Relaxed structures from a DFT study of interstitial H near the interface of ZrO2/SiO2 on Si(001)

They can include metastable forms and reference structures, such as a clean host or a free molecule. Learned potentials proposed many of the starting structures, and made any amorphous part.

A periodic cell (H5O130Si122Zr33, charge +1), relaxed in r2SCAN:
290
Lattice="10.8885 0 0 0 10.8885 0 1.0815 -0.3679 38.1182" pbc="T T T"
O 2.861 2.747 0.138
O 8.323 8.127 0.205
Si 4.04 3.872 0.3
Si 9.463 9.287 0.299
Si 1.601 1.749 0.427
Si 2.005 7.06 0.411
Si 4.103 9.395 0.43
Si 7.207 6.987 0.518
Si 7.518 1.816 0.589
Si 9.188 3.594 0.62
Si 2.831 0.066 1.625
Si 0.245 8.165 1.57
Si 8.484 0.038 1.741
Si 5.678 2.797 1.668
Si 3.037 5.474 1.744
Si 8.316 5.401 1.813
Si 5.636 8.211 1.759
Si 0.11 2.78 1.865
Si 4.274 1.393 2.991
Si 9.787 6.81 3.02
Si 1.536 9.551 3.019
Si 1.565 4.172 3.091
Si 4.349 6.82 3.149
Si 7.034 9.589 3.068
Si 9.791 1.314 3.213
Si 6.931 4.12 3.174
Si 5.63 0.045 4.403
Si 2.933 2.753 4.396
Si 2.917 8.207 4.405
Si 8.406 8.183 4.39
Si 0.262 -0.033 4.514
Si 8.354 2.725 4.457
Si 0.219 5.506 4.46
Si 5.652 5.482 4.554
Si 1.611 1.389 5.811
Si 6.984 1.383 5.8
Si 4.257 4.097 5.822
Si 9.736 4.11 5.796
Si 1.572 6.864 5.802
Si 7.061 6.853 5.827
Si 9.738 9.517 5.815
Si 4.287 9.561 5.785
Si 8.364 0.018 7.132
Si 2.953 0.034 7.184
Si 0.216 2.747 7.152
Si 5.641 2.746 7.162
Si 2.915 5.49 7.152
Si 8.397 5.468 7.187
Si 0.209 8.178 7.185
Si 5.663 8.208 7.158
Si 4.316 1.395 8.549
Si 9.719 1.38 8.498
Si 1.566 4.134 8.509
Si 7.003 4.101 8.522
Si 4.294 6.828 8.514
Si 1.571 9.547 8.527
Si 7.029 9.569 8.521
Si 9.748 6.827 8.562
Si 5.694 0.036 9.895
Si 11.058 0.002 9.856
Si 8.352 2.725 9.878
Si 2.954 2.803 9.859
Si 5.648 5.465 9.883
Si 11.107 5.462 9.906
Si 2.951 8.195 9.886
Si 8.369 8.205 9.895
Si 1.564 1.402 11.105
Si 9.698 4.103 11.217
Si 6.986 6.847 11.235
Si 4.352 9.549 11.232
Si 7.027 1.373 11.309
Si 4.313 4.124 11.295
Si 1.588 6.835 11.252
Si 9.705 9.561 11.292
Si 2.968 0.106 12.434
Si 11.069 2.68 12.474
Si 2.968 5.527 12.645
Si 8.352 5.502 12.57
Si 11.107 8.196 12.603
Si 8.326 -0.018 12.727
Si 5.671 2.743 12.673
Si 5.675 8.188 12.67
Si 1.537 4.06 13.769
Si 1.667 9.624 13.775
Si 4.279 1.333 13.967
Si 9.78 1.349 13.963
Si 7.023 4.161 13.996
Si 9.723 6.847 13.957
Si 4.256 6.918 14.105
Si 6.991 9.502 14.184
Si 2.623 2.52 15.121
Si 10.935 5.224 15.099
Si 0.549 0.197 15.191
Si 8.72 3.034 15.172
Si 5.874 5.749 15.343
Si 3.273 8.783 15.254
Si 5.085 10.415 15.275
Si 8.219 7.869 15.486
O 1.562 1.393 15.66
O 9.837 4.127 15.712
O 7.052 6.776 15.828
H 0.818 5.865 16.189
O 8.075 2.319 16.498
O 3.065 3.279 16.497
O 11.18 10.258 16.595
H 5.36 -0.045 16.68
O 2.475 8.655 16.722
O 5.209 5.261 16.756
O 8.883 8.156 16.979
Si 1.269 9.373 17.555
Si 7.88 2.738 18.031
Si 2.546 3.402 18.018
O 9.979 5.967 18.025
O 1.045 4.057 18.075
O 6.425 3.43 18.209
Si 5.301 4.604 18.209
Si 9.755 7.561 18.214
O 11.203 8.275 18.27
O 9.22 3.52 18.52
Si 10.484 4.557 18.649
O 2.507 1.962 18.729
O 3.796 4.212 18.708
O 1.957 10.276 18.715
O 7.705 1.391 18.902
O 5.911 5.599 19.348
Si 1.934 0.741 19.594
O 8.972 7.808 19.654
O 11.256 1.094 19.948
O 6.582 10.162 20.059
O 10.731 4.783 20.23
Si 7.453 0.614 20.255
Si 6.399 5.207 20.843
O 8.889 0.323 20.938
O 2.794 0.579 20.958
O 7.837 4.532 21.113
Si 10.32 1.022 21.238
Si 9.202 8.034 21.247
H 6.312 2.401 21.291
Zr 5.972 8.79 21.355
O 6.709 1.526 21.46
O 5.33 4.106 21.486
O 6.361 6.656 21.578
O 10.395 8.985 21.594
O 3.336 5.763 21.732
Zr 9.771 4.508 21.867
O 10.087 2.461 22.005
O 4.129 8.259 21.983
O 9.329 6.625 22.101
O 7.857 8.605 22.074
O 2.881 3.143 22.224
O 1.547 7.649 22.238
Si 3.931 4.355 22.265
O 11.028 0.286 22.492
Si 3.024 7.168 22.464
O 5.439 10.3 22.648
Zr 3.132 1.033 22.86
O 11.337 4.86 23.212
Zr 0.68 9.202 23.204
Zr 7.608 6.658 23.407
O 2.572 9.945 23.382
Zr 6.585 0.837 23.715
O 4.938 1.963 23.681
O 1.603 1.823 23.852
O 3.884 4.586 23.916
O 6.485 5.027 23.901
O 8.369 1.955 24
O 8.88 4.874 24.006
Zr 10.434 1.531 24.138
O 3.352 7.188 24.13
O 5.899 7.638 24.122
Zr 1.865 3.848 24.245
Zr 4.432 9.2 24.218
O 11.477 7.819 24.778
Zr 10.436 6.012 24.861
O 8.751 7.462 24.875
O 10.643 10.585 24.876
O 6.232 10.151 25.006
Zr 7.522 3.632 25.119
Zr 5.046 5.944 25.087
O 3.727 0.34 25.16
O 10.984 3.128 25.352
O 1.404 5.467 25.587
O 6.601 1.658 25.656
Zr 4.542 2.214 25.882
O 2.723 3.031 26
O 5.611 4.013 26.015
Zr 2.155 7.308 26.147
O 3.735 8.761 26.126
O 6.728 6.255 26.422
O 3.785 6.025 26.639
O 8.578 9.769 26.639
O 9.796 5.999 26.734
Zr 6.771 -0.259 26.936
Zr 8.306 7.591 26.902
Zr 10.502 10.394 26.949
O 1.472 0.79 26.988
O 8.015 3.738 27.017
O 1.296 9.122 27.009
Zr 3.023 10.459 27.032
O 9.921 1.464 27.112
Zr 0.95 2.741 27.277
O 4.728 0.851 27.473
O 6.485 8.782 27.706
Zr 6.52 4.898 28.017
O 9.99 7.979 28.136
O 1.905 6.864 28.202
O 7.292 1.116 28.336
O 10.404 3.931 28.337
O 4.93 3.615 28.529
O 2.275 3.751 28.459
Zr 8.916 2.477 28.557
Zr 3.37 5.463 28.653
O 8.03 6.196 28.682
Zr 9.969 5.878 28.92
O 5.233 6.352 29.002
O 2.815 9.679 29.007
O 10.624 10.354 29.043
Zr 0.858 8.528 29.152
Zr 5.624 1.866 29.385
O 0.881 1.886 29.51
O 7.321 3.469 29.552
Zr 5.791 8.296 29.579
O 5.431 10.484 29.82
O 3.732 1.503 30.035
O 11.064 6.975 30.281
Zr 2.34 2.958 30.387
O 9.255 1.87 30.461
O 2.887 5.101 30.535
O 7.413 8.203 30.569
Zr 3.611 10.351 30.693
Zr 10.899 0.497 30.79
O 9.565 4.675 30.914
O 4.431 8.47 31.079
O 0.976 9.391 31.06
O 5.85 2.521 31.419
Zr 7.933 3.264 31.596
O 1.959 0.904 31.785
O 1.051 3.693 31.863
Si 7.717 8.417 32.146
Si 10.582 4.527 32.155
O 7.072 4.965 32.249
O 3.519 3.389 32.25
O 9.184 7.873 32.414
Zr 11.183 7.918 32.369
O 9.873 0.08 32.478
O 2.428 7.228 32.46
O 7.45 9.966 32.502
Si 4.844 2.61 32.707
Zr 2.533 5.193 32.68
O 7.811 1.714 32.815
O 11.234 5.846 32.806
O 3.191 9.858 32.883
O 6.514 7.602 32.963
Si 8.398 0.25 33.127
O 4.276 1.122 33.062
Si 2.754 0.504 33.176
O 4.739 5.95 33.177
Zr 4.08 7.982 33.207
O 9.753 3.625 33.259
Si 6.387 5.949 33.302
O 5.455 3.324 34.037
O 11.202 8.755 34.158
O 1.928 0.803 34.492
O 2.417 5.221 34.633
O 8.251 0.077 34.745
O 7.205 5.835 34.702
Si 9.983 3.457 34.925
O 3.401 7.623 35.039
O 11.51 2.9 35.249
O 8.784 2.524 35.434
O 9.252 7.487 35.435
O 3.488 2.561 35.501
O 9.649 4.932 35.481
Si 1.958 1.974 35.631
Si 5.116 2.813 35.572
Si 10.741 8.165 35.589
O 6.198 1.582 35.715
Si 8.493 6.073 35.68
Si 2.419 6.464 35.674
Si 7.81 1.258 35.763
O 11.805 6.999 35.94
O 5.442 3.825 36.807
O 10.802 9.251 36.816
O 1.87 1.282 37.09
O 2.85 5.889 37.125
O 7.866 6.008 37.173
O 8.167 0.8 37.255
H 5.83 9.593 37.332
H 10.748 3.641 37.403
O 4.102 7.889 38.069

A periodic cell (H5O130Si122Zr33, charge +1), relaxed in r2SCAN:
290
Lattice="10.8885 0 0 0 10.8885 0 1.0815 -0.3679 38.1182" pbc="T T T"
O 2.845 2.718 0.147
O 8.306 8.103 0.204
Si 4.025 3.839 0.317
Si 9.449 9.259 0.299
Si 1.584 1.72 0.432
Si 1.987 7.029 0.409
Si 4.082 9.367 0.439
Si 7.192 6.96 0.518
Si 7.502 1.786 0.588
Si 9.168 3.564 0.626
Si 2.807 0.034 1.633
Si 0.225 8.129 1.573
Si 8.462 0.006 1.742
Si 5.66 2.758 1.676
Si 3.012 5.443 1.75
Si 8.291 5.369 1.818
Si 5.614 8.177 1.762
Si 0.087 2.745 1.87
Si 4.25 1.358 2.999
Si 9.763 6.776 3.025
Si 1.51 9.516 3.025
Si 1.539 4.138 3.096
Si 7.01 9.556 3.072
Si 9.764 1.281 3.219
Si 6.908 4.087 3.181
Si 4.324 6.788 3.155
Si 5.603 0.007 4.41
Si 2.905 2.717 4.401
Si 8.378 8.147 4.395
Si 2.889 8.172 4.414
Si 8.325 2.69 4.469
Si 0.19 5.469 4.468
Si 0.231 10.818 4.521
Si 5.622 5.446 4.56
Si 6.95 1.346 5.81
Si 1.58 1.353 5.817
Si 4.224 4.06 5.828
Si 9.706 4.074 5.807
Si 1.54 6.827 5.811
Si 7.031 6.817 5.833
Si 4.258 9.525 5.794
Si 9.706 9.478 5.824
Si 8.329 -0.023 7.141
Si 2.92 -0.003 7.193
Si 5.6 2.708 7.173
Si 11.072 2.706 7.161
Si 2.878 5.447 7.161
Si 8.362 5.431 7.197
Si 11.062 8.137 7.196
Si 5.632 8.17 7.166
Si 9.684 1.337 8.505
Si 1.528 4.093 8.524
Si 6.966 4.06 8.53
Si 4.26 6.786 8.517
Si 1.535 9.509 8.533
Si 6.993 9.53 8.535
Si 4.272 1.361 8.567
Si 9.71 6.789 8.577
Si 5.655 0.002 9.905
Si 11.018 -0.042 9.867
Si 8.314 2.679 9.882
Si 2.9 2.759 9.887
Si 5.609 5.423 9.889
Si 11.061 5.415 9.922
Si 2.912 8.15 9.884
Si 8.332 8.167 9.916
Si 1.496 1.36 11.138
Si 9.648 4.048 11.234
Si 6.948 6.799 11.246
Si 4.308 9.508 11.226
Si 6.996 1.332 11.323
Si 4.274 4.086 11.304
Si 1.544 6.797 11.253
Si 9.67 9.525 11.317
Si 2.913 0.047 12.435
Si 10.984 2.619 12.525
Si 8.302 5.441 12.586
Si 2.919 5.49 12.643
Si 11.069 8.147 12.62
Si 5.64 2.705 12.677
Si 5.636 8.157 12.659
Si 8.293 -0.052 12.761
Si 1.489 4.011 13.758
Si 1.614 9.582 13.804
Si 4.25 1.273 13.936
Si 6.971 4.116 14.034
Si 9.688 6.775 13.961
Si 9.691 1.312 14.076
Si 4.206 6.904 14.078
Si 6.964 9.444 14.19
Si 2.602 2.466 15.072
Si 10.903 5.16 15.117
Si 0.511 0.156 15.238
Si 8.628 3.017 15.309
Si 5.801 5.739 15.321
Si 3.256 8.767 15.26
Si 5.068 10.382 15.267
Si 8.191 7.793 15.489
O 1.536 1.361 15.644
O 9.805 4.084 15.768
O 7 6.728 15.845
H 0.822 5.809 16.176
O 3.082 3.225 16.429
H 5.332 -0.063 16.668
O 7.942 2.465 16.699
O 5.031 5.3 16.698
O 11.204 10.245 16.667
O 2.52 8.67 16.759
O 8.904 8.049 16.965
Si 1.292 9.332 17.604
Si 2.588 3.241 17.959
O 10.052 5.863 17.985
O 1.068 3.854 18.062
Si 7.796 2.967 18.226
Si 5.163 4.796 18.206
Si 9.806 7.455 18.18
O 11.249 8.17 18.228
O 6.59 4.043 18.366
O 2.697 1.764 18.593
O 9.266 3.488 18.713
O 3.794 4.061 18.681
Si 10.573 4.483 18.666
O 1.917 10.173 18.846
O 7.304 1.76 19.174
O 5.195 6.005 19.306
Si 2.08 0.696 19.618
O 9.057 7.696 19.628
O 0.634 1.326 20.016
O 6.669 10.238 20.041
O 10.916 4.82 20.208
Si 7.565 0.688 20.334
O 9.162 0.39 20.374
Si 5.027 5.816 20.888
O 2.931 0.525 20.991
Si 10.4 1.093 21.12
Si 9.298 8.016 21.194
Zr 6.02 9.011 21.409
H 7.237 4.186 21.484
O 5.294 4.293 21.46
O 3.54 6.094 21.498
O 6.106 6.858 21.492
O 10.424 9.05 21.518
O 7.943 4.84 21.558
O 7.242 1.209 21.827
Zr 9.967 4.54 21.853
O 10.04 2.48 21.96
O 7.898 8.523 21.971
O 9.524 6.668 22.128
O 4.129 8.518 22.069
O 1.571 7.725 22.222
O 2.961 3.109 22.312
O 10.976 0.323 22.434
Si 3.073 7.335 22.431
Si 4.419 3.691 22.683
O 5.287 10.529 22.693
Zr 3.19 0.986 22.91
Zr 7.61 6.508 23.124
O 11.437 4.904 23.194
Zr 11.539 9.257 23.183
O 5.075 2.318 23.318
O 2.526 9.997 23.544
Zr 6.604 0.941 23.702
O 1.616 1.83 23.844
O 3.949 4.652 23.927
O 6.488 5.01 23.906
O 8.954 4.801 24.009
O 5.936 7.66 24.049
Zr 10.457 1.575 24.082
O 3.368 7.235 24.094
O 8.426 1.992 24.193
Zr 1.942 3.86 24.222
Zr 4.516 9.241 24.21
O 11.43 7.862 24.737
Zr 10.422 6.029 24.807
O 8.657 7.334 24.767
O 10.644 10.632 24.846
O 6.386 10.166 24.933
O 3.932 0.545 25.138
Zr 7.582 3.675 25.141
Zr 5.102 6.044 25.096
O 11.045 3.172 25.333
O 6.472 1.792 25.64
O 1.416 5.524 25.56
O 2.778 3.097 25.982
O 5.654 4.155 26.071
Zr 2.139 7.362 26.057
O 3.762 8.812 26.078
Zr 4.617 2.401 26.356
O 6.706 6.319 26.472
O 3.775 6.105 26.617
O 8.624 9.741 26.609
O 9.8 6.032 26.697
Zr 8.327 7.575 26.803
Zr 10.518 10.446 26.909
Zr 6.799 10.622 26.883
O 1.534 0.848 26.961
O 1.302 9.17 26.958
Zr 3.066 10.495 26.97
O 9.981 1.514 27.118
O 8.046 3.755 27.054
Zr 0.974 2.791 27.229
O 4.82 0.666 27.578
O 6.468 8.826 27.712
Zr 6.528 4.872 28.02
O 1.844 6.906 28.149
O 9.99 7.979 28.136
O 7.391 1.068 28.313
O 5.066 3.25 28.297
O 10.457 3.972 28.327
O 2.383 3.754 28.426
Zr 8.958 2.505 28.567
Zr 3.267 5.569 28.615
O 8.03 6.178 28.665
Zr 9.973 5.92 28.903
O 2.849 9.686 28.941
O 5.201 6.268 28.997
O 10.641 10.389 29.021
Zr 0.844 8.569 29.115
Zr 5.735 1.667 29.486
O 0.921 1.917 29.512
O 7.331 3.443 29.579
Zr 5.79 8.253 29.562
O 5.481 10.458 29.949
O 3.77 1.473 30.043
O 11.084 7.009 30.27
Zr 2.394 2.961 30.371
O 9.293 1.883 30.467
O 2.9 5.114 30.508
O 7.397 8.162 30.567
Zr 3.571 10.321 30.675
Zr 10.929 0.522 30.778
O 9.584 4.684 30.905
O 4.397 8.423 31.029
O 1.041 9.415 31.03
O 5.877 2.507 31.451
Zr 7.961 3.28 31.606
O 1.989 0.912 31.785
O 1.082 3.703 31.842
Si 10.61 4.532 32.139
Si 7.73 8.41 32.134
O 3.552 3.403 32.233
O 7.085 4.976 32.243
Zr 11.205 7.931 32.344
O 9.202 7.873 32.386
O 9.908 0.066 32.461
O 2.436 7.237 32.461
O 7.482 9.966 32.471
Si 4.861 2.619 32.726
Zr 2.551 5.2 32.664
O 7.856 1.71 32.803
O 11.255 5.857 32.785
O 3.224 9.864 32.868
O 6.527 7.611 32.969
Si 8.432 0.241 33.112
O 4.29 1.143 33.108
Si 2.779 0.509 33.178
O 9.783 3.629 33.247
O 4.751 5.956 33.16
Zr 4.094 7.983 33.201
Si 6.398 5.954 33.3
O 5.461 3.345 34.054
O 11.202 8.747 34.146
O 1.936 0.789 34.489
O 2.433 5.212 34.615
O 8.267 0.065 34.728
O 7.209 5.829 34.699
Si 10 3.449 34.916
O 3.417 7.611 35.029
O 11.523 2.891 35.246
O 8.8 2.51 35.414
O 9.257 7.473 35.427
O 3.495 2.547 35.51
O 9.655 4.92 35.476
Si 1.966 1.958 35.633
Si 5.123 2.804 35.581
Si 10.746 8.152 35.578
Si 7.823 1.247 35.746
O 6.211 1.575 35.697
Si 8.499 6.06 35.678
Si 2.43 6.451 35.662
O 11.815 6.988 35.917
O 5.442 3.799 36.829
O 10.799 9.224 36.817
O 1.865 1.26 37.087
O 2.847 5.868 37.112
O 8.171 0.787 37.24
O 7.865 5.986 37.166
H 5.81 9.57 37.343
H 10.725 3.608 37.406
O 4.082 7.863 38.073

A periodic cell (H5O130Si122Zr33, net moment 1 μB), relaxed in r2SCAN:
290
Lattice="10.8885 0 0 0 10.8885 0 1.0815 -0.3679 38.1182" pbc="T T T"
O 2.859 2.75 0.15
O 8.319 8.133 0.213
Si 4.037 3.877 0.286
Si 9.459 9.292 0.281
Si 1.596 1.753 0.418
Si 2.001 7.064 0.394
Si 4.103 9.401 0.427
Si 7.199 6.991 0.504
Si 7.513 1.817 0.575
Si 9.186 3.596 0.613
Si 2.827 0.07 1.618
Si 0.241 8.168 1.556
Si 8.481 0.041 1.729
Si 5.675 2.8 1.657
Si 3.032 5.478 1.731
Si 8.309 5.402 1.802
Si 5.633 8.212 1.755
Si 0.105 2.78 1.861
Si 4.273 1.395 2.981
Si 9.784 6.811 3.007
Si 1.532 9.55 3.008
Si 1.564 4.172 3.081
Si 4.344 6.819 3.141
Si 7.034 9.59 3.06
Si 9.786 1.312 3.205
Si 6.929 4.12 3.165
Si 5.628 0.044 4.394
Si 8.35 2.724 4.449
Si 2.931 2.752 4.387
Si 0.215 5.505 4.449
Si 2.913 8.205 4.396
Si 8.404 8.181 4.381
Si 0.258 -0.037 4.505
Si 5.648 5.48 4.545
Si 1.608 1.385 5.801
Si 6.982 1.379 5.792
Si 4.254 4.093 5.815
Si 9.734 4.107 5.786
Si 7.059 6.849 5.818
Si 1.568 6.86 5.794
Si 9.736 9.512 5.808
Si 4.285 9.557 5.775
Si 8.361 0.012 7.124
Si 0.213 2.741 7.143
Si 2.911 5.485 7.145
Si 5.66 8.203 7.15
Si 2.95 0.029 7.176
Si 5.638 2.74 7.155
Si 8.394 5.463 7.178
Si 0.206 8.172 7.179
Si 4.315 1.387 8.542
Si 9.717 1.373 8.49
Si 1.563 4.126 8.502
Si 7.001 4.094 8.516
Si 4.292 6.821 8.507
Si 1.57 9.539 8.52
Si 7.026 9.561 8.514
Si 9.745 6.819 8.555
Si 11.056 -0.006 9.849
Si 5.69 0.027 9.889
Si 8.35 2.716 9.871
Si 2.952 2.795 9.852
Si 5.646 5.457 9.877
Si 11.104 5.452 9.9
Si 2.949 8.187 9.879
Si 8.366 8.195 9.888
Si 1.564 1.392 11.097
Si 9.696 4.09 11.213
Si 1.586 6.824 11.245
Si 6.984 6.837 11.23
Si 4.351 9.537 11.229
Si 7.025 1.363 11.303
Si 4.312 4.114 11.289
Si 9.703 9.55 11.284
Si 2.964 0.093 12.429
Si 11.071 2.666 12.469
Si 2.967 5.517 12.64
Si 8.347 5.488 12.565
Si 11.105 8.184 12.596
Si 8.324 -0.032 12.719
Si 5.669 2.732 12.667
Si 5.673 8.175 12.668
Si 1.54 4.046 13.763
Si 1.665 9.608 13.77
Si 9.723 6.831 13.948
Si 4.277 1.319 13.962
Si 9.782 1.331 13.953
Si 7.017 4.148 13.994
Si 4.255 6.904 14.105
Si 6.993 9.486 14.18
Si 2.622 2.506 15.122
Si 10.937 5.209 15.093
Si 0.545 0.175 15.193
Si 8.719 3.014 15.158
Si 3.271 8.771 15.253
Si 5.087 10.403 15.269
Si 5.866 5.731 15.352
Si 8.223 7.849 15.483
O 1.557 1.377 15.638
O 9.836 4.11 15.685
O 7.048 6.762 15.812
H 0.822 5.851 16.178
O 8.079 2.286 16.471
O 3.059 3.252 16.497
O 11.185 10.24 16.594
H 5.363 -0.054 16.67
O 2.477 8.645 16.715
O 5.2 5.257 16.764
O 8.895 8.125 16.964
Si 1.273 9.357 17.568
Si 7.873 2.697 18.011
Si 2.536 3.365 18.026
O 9.987 5.929 17.995
O 1.035 4.022 18.06
O 6.413 3.391 18.153
Si 5.298 4.57 18.212
Si 9.761 7.52 18.208
O 11.208 8.241 18.249
O 9.209 3.487 18.49
O 2.498 1.923 18.723
O 3.791 4.18 18.699
Si 10.475 4.521 18.652
O 1.963 10.252 18.721
O 7.683 1.337 18.849
O 5.922 5.538 19.355
Si 1.944 0.712 19.632
O 8.97 7.755 19.633
O 11.26 1.049 19.961
O 6.58 10.096 20.002
Si 7.447 0.549 20.207
O 10.72 4.751 20.221
O 8.889 0.262 20.869
Si 6.407 5.151 20.861
O 2.796 0.563 20.983
O 7.846 4.484 21.114
Si 10.297 0.977 21.236
Si 9.215 7.989 21.23
H 6.26 2.303 21.264
Zr 5.976 8.738 21.333
O 6.739 1.469 21.413
O 5.332 4.053 21.493
O 10.43 8.925 21.53
O 6.365 6.606 21.577
O 3.363 5.703 21.788
Zr 9.788 4.463 21.893
O 10.063 2.423 21.973
O 4.127 8.207 21.966
O 7.872 8.569 22.044
O 9.334 6.587 22.089
O 2.866 3.113 22.233
O 1.548 7.584 22.234
Si 3.948 4.289 22.31
O 10.936 0.223 22.511
Si 3.027 7.122 22.473
O 5.499 10.218 22.617
Zr 3.133 1.043 22.933
O 11.34 4.817 23.216
Zr 0.68 9.16 23.182
Zr 7.615 6.627 23.403
O 2.555 9.892 23.354
O 5.044 1.933 23.532
Zr 6.63 0.782 23.678
O 1.508 1.786 23.839
O 6.485 5.002 23.919
O 8.374 1.939 23.981
O 3.931 4.483 23.973
O 8.877 4.853 24
O 3.357 7.149 24.135
O 5.9 7.608 24.105
Zr 10.405 1.483 24.175
Zr 4.424 9.174 24.183
Zr 1.868 3.765 24.288
O 11.472 7.789 24.762
Zr 10.45 5.972 24.86
O 8.749 7.449 24.86
O 10.625 10.529 24.892
O 3.7 0.344 25.047
O 6.186 10.131 25.002
Zr 7.51 3.598 25.12
Zr 5.051 5.934 25.103
O 10.936 3.123 25.377
O 6.58 1.655 25.602
Zr 4.472 2.271 25.642
O 1.405 5.459 25.598
O 2.648 3.03 26.092
O 5.618 4.031 26.078
Zr 2.145 7.312 26.141
O 3.715 8.782 26.097
O 6.706 6.293 26.429
O 8.518 9.791 26.618
O 3.783 6.045 26.655
O 9.789 6.011 26.736
Zr 6.685 -0.227 26.914
Zr 8.283 7.622 26.875
Zr 10.455 10.354 26.948
O 1.416 0.781 26.975
O 8.008 3.754 27.013
O 1.282 9.123 26.992
Zr 3.013 10.514 26.97
O 9.872 1.44 27.104
Zr 0.919 2.739 27.293
O 4.692 0.879 27.402
O 6.454 8.801 27.697
Zr 6.496 4.92 28.01
O 9.981 8.04 28.082
O 1.88 6.874 28.202
O 7.24 1.138 28.321
O 10.36 3.932 28.35
Zr 8.875 2.474 28.524
O 2.204 3.81 28.497
O 4.874 3.713 28.617
Zr 3.366 5.482 28.659
O 8.023 6.222 28.672
Zr 9.953 5.893 28.881
O 5.224 6.396 29.006
O 2.801 9.702 28.961
Zr 0.861 8.547 29.121
O 10.61 10.366 29.055
Zr 5.562 1.901 29.32
O 0.872 1.896 29.511
O 7.29 3.482 29.532
Zr 5.777 8.331 29.559
O 5.386 10.501 29.788
O 3.695 1.518 30.019
O 11.018 7.016 30.265
O 9.232 1.88 30.447
Zr 2.324 2.988 30.38
O 2.872 5.148 30.555
O 7.405 8.242 30.555
Zr 3.565 10.361 30.657
Zr 10.883 0.516 30.772
O 9.539 4.682 30.921
O 1.01 9.408 31.044
O 4.406 8.491 31.074
O 5.832 2.515 31.399
Zr 7.907 3.267 31.555
O 1.944 0.922 31.788
O 1.036 3.711 31.865
Si 7.703 8.442 32.129
O 3.51 3.409 32.245
Si 10.563 4.542 32.152
O 7.056 4.968 32.242
Zr 11.17 7.938 32.328
O 9.169 7.904 32.414
O 9.859 0.083 32.468
O 2.408 7.248 32.461
O 7.425 9.986 32.507
Si 4.835 2.622 32.687
Zr 2.516 5.212 32.662
O 7.806 1.737 32.818
O 11.216 5.868 32.793
O 6.505 7.615 32.945
O 3.183 9.875 32.889
Si 8.386 0.268 33.113
O 4.263 1.147 33.08
Si 2.746 0.52 33.168
O 4.729 5.968 33.174
Zr 4.068 8.003 33.177
O 9.755 3.64 33.272
Si 6.376 5.964 33.283
O 5.445 3.336 34.025
O 11.199 8.76 34.142
O 1.92 0.819 34.491
O 2.402 5.233 34.629
O 8.251 0.094 34.737
O 7.199 5.853 34.688
Si 9.98 3.473 34.923
O 3.399 7.642 35.033
O 11.503 2.914 35.268
O 9.248 7.499 35.438
O 8.786 2.54 35.453
O 3.483 2.575 35.515
O 9.642 4.943 35.496
Si 1.953 1.986 35.624
Si 5.111 2.825 35.553
Si 10.741 8.174 35.567
Si 7.808 1.272 35.75
O 6.195 1.598 35.715
Si 8.485 6.086 35.665
Si 2.418 6.482 35.654
O 11.805 7.018 35.95
O 5.436 3.832 36.801
O 10.79 9.261 36.805
O 1.866 1.289 37.088
O 2.85 5.901 37.111
O 8.155 0.802 37.248
O 7.851 6.024 37.162
H 5.835 9.601 37.334
H 10.759 3.65 37.405
O 4.103 7.896 38.073
